Calculated properties

At the r²SCAN level, HfMo3N2 (space group P4mm, No. 99) shows a heat of formation of -0.76 eV/atom.